First-principles data

Crystal & Symmetry & Case & Functional & Remark & Magnetization M [μB/atom] \\
\hline
RbSrVO$_3$ & Cmce & - & PBE+U & - & 0.00 \\
CrSiTe$_3$ & - & two-dimensional structure & RPBE & - & 0.60 \\
Mo$_3$Nb$_2$Cr$_3$N$_8$ & Pm & - & r²SCAN & not the ground state & 0.44 \\
VMoO$_5$ & P4/n & biaxial ε$_∥$ = -2.4%, (001) plane & rev-vdW-DF2 & - & 0.13 \\
CsLaCrO4 & P4/nmm & - & r²SCAN & - & 0.00 \\
Hf$_5$Co$_4$Ni & P4/mmm & biaxial ε$_∥$ = +2%, (001) plane & DFT-LDA & - & 0.00 \\
K$_2$Na$_6$Ni$_5$O$_{10}$ & Cm & - & PBE+U & - & 0.26 \\
RbCoTa$_2$O$_7$ & Pmma & - & r²SCAN & - & 0.18 \\
stannite Cu$_2$CoSnSe$_4$ & - & biaxial ε$_∥$ = -1.2%, (110) plane & r²SCAN & - & 0.35 \\
MnCoPdCu & Pmm2 & - & GGA-PBE & - & 1.45 \\
Fe2PtNi & Pmmm & - & revTPSS & - & 1.68 \\
TiGa3O6 & R3 & - & PW91 & - & 0.09 \\
CdMnSe$_2$ & Cm & +1.5% [001] uniaxial strain & r²SCAN & - & 0.00 \\
Pt$_2$CoNi & I$\bar{4}$m2 & same cell size and shape as Fe$_2$CoNi & revPBE & - & 0.56 \\
LiNbO3-type InFeO$_3$ & R3c & biaxial ε$_∥$ = +2%, (11$\bar{2}$0) plane & r²SCAN & not the ground state & 1.00 \\
Ti$_4$Cr$_2$CN & P$\bar{3}$m1 & - & GGA-PBE & - & 0.53 \\
ZrCr2N3 & I4/mmm & - & GGA-PBE & not the ground state & 0.94 \\
Mn$_2$SSe & C2/m & +1.6% strain along [001], no Poisson relaxation & GGA-PBEsol & - & 0.00 \\
TaNbCo$_4$ & P$\bar{6}$m2 & biaxial ε$_∥$ = +2.4%, (0001) plane & GGA-PBE & - & 0.35 \\
NbMnB$_2$ & Amm2 & magnetic moments reversed on every other (001) plane & GGA-PBE & - & 0.00 \\
Li2FeCuO4 & I-4m2 & -1% uniaxial strain along [001] & GGA-PBEsol & - & 0.47 \\
Mn2PdZn & P4/mmm & - & r²SCAN & - & 0.00 \\
cubic Y2TiAlO6 & Fm-3m, no. 225 & - & GGA-PBEsol & - & 0.06 \\
LaSc$_2$RuO$_6$ & R3 & - & HSE06+D3(BJ)-ATM & - & 0.10 \\
Fe2Pt & R32 & on the lattice of Ru2Pt & vdW-DF & - & 2.00 \\
Li2FeNi3O8 & R-3m & +2.25% biaxial strain in the (0001) plane & optB88-vdW & - & 0.00 \\
FeCoB$_2$ & Pmc2$_1$ & - & GGA-PBEsol & - & 0.26 \\
YbReMnSb$_2$ & P3m1 & external pressure of 2 GPa & GGA-PBE & 4f moments left out & 0.46 \\
Rb$_6$CoGe$_2$O$_8$ & P$\bar{1}$ & - & r²SCAN & - & 0.18 \\
MgMnTe2 & Cm & +1.5% uniaxial strain along [001] & GGA-PBEsol & - & 0.00 \\
calcite-type FeCO$_3$ & - & shear strain of +6.75% between the [1$\bar{1}$00] and [0001] directions & GGA-PBEsol & - & 0.80 \\
LaMnCo & Imma & +3% biaxial strain in the (001) plane, other dimensions held & LDA (VWN) & - & 1.08 \\